With DFT (r2SCAN), we obtain for Nb at the coincidence interface of Rh(111) with Al-terminated α-Al2O3(0001) (substituting on the most compressed Rh site, one solute atom per 0.75 nm², matched at 3:1 surface cells, rotated by 30°, Al2O3 strained by -2.2% and -2.2%) (remark: not checked against measurements; an idealized interface, with no sites tried inside the Al2O3; the cell's two interfaces act on each other across the thin layer; a lower structure may exist; the host has moments that may be an artifact) an E_seg relative to a substitutional site in bulk Rh (negative if bound) of 0.17 eV. With DFT (r2SCAN), we obtain for Mg at the Rh/TiN coincidence phase boundary with (111) planes facing each other and N-terminated TiN (1 solute per 1.00 nm², 16:13 surface unit cell match, twist angle 13.9°, TiN strain -0.4% and -0.4%) (remark: not checked against measurements; an idealized interface, with no sites tried inside the TiN) an impurity segregation energy from substitutional solution in bulk rhodium, energetically most favourable site (negative if bound) of -1.13 eV. Calculations on Co at the coincidence interface of Rh(111) with two sheets of graphene (0.81 nm² per solute atom, 13:16 coincidence of surface unit cells, 13.9° in-plane rotation, strain in graphene of -1.6% and -1.6%) with rev-vdW-DF2 (remark: not checked against measurements; an idealized interface, with no sites tried inside the graphene) yield an impurity segregation energy from substitutional solution in bulk rhodium, energetically most favourable site (negative if bound) of -0.18 eV. With DFT (PBEsol), we obtain for Ni at the Rh(111)‖3C-SiC(111) coincidence interface, SiC being Si-terminated (1 solute per 0.75 nm², 4:3 surface unit cell match, twist angle 30°, SiC strain 0.7% and 0.7%) (remark: not checked against measurements; an idealized interface, with no sites tried inside the SiC) an impurity segregation energy from substitutional solution in bulk rhodium, energetically most favourable site (negative if bound) of -0.10 eV. Calculations on Ge-doped Σ9 (114)[1-10] symmetric tilt grain boundary of fcc Rh (solute swapped for a Rh atom 1.1 Å from the plane of the boundary, one per 1.23 nm² of boundary area) with DFT (r2SCAN) (remark: this method missed its lab check) yield an E_seg relative to a substitutional site in bulk Rh (negative if bound) of -0.26 eV. Calculations on Ni at the coincidence interface of Rh(111) with bcc Ta(110) (1 solute per 0.75 nm², 6:5 surface unit cell match, twist angle 19.5°, Ta strain -0.4% and -2.4%) with RPBE (remark: not checked against measurements; an idealized interface, with no sites tried inside the Ta) yield an impurity segregation energy from substitutional solution in bulk rhodium, energetically most favourable site (negative if bound) of -0.08 eV. With DFT (r2SCAN), we obtain for Nb segregant at the Ta-terminated Rh(111)/WC-type TaN(0001) coincidence interface (1 solute per 1.00 nm², 16:13 surface unit cell match, twist angle 13.9°, TaN strain 1.5% and 1.5%) (remark: not checked against measurements; an idealized interface, with no sites tried inside the TaN) an impurity segregation energy from substitutional solution in bulk rhodium, energetically most favourable site (negative if bound) of 0.18 eV. Calculations on Cu at the coincidence boundary between Rh (111) and hexagonal wurtzite AlN (000-1) terminated by N (most open Rh site substituted (one solute per 0.75 nm²), 4:3 commensurate cells, misorientation 30°, AlN strains -0.1% and -0.1%) with DFT (r2SCAN) (remark: not checked against measurements; an idealized interface, with no sites tried inside the AlN) yield an E_seg relative to a substitutional site in bulk Rh (negative if bound) of -0.51 eV.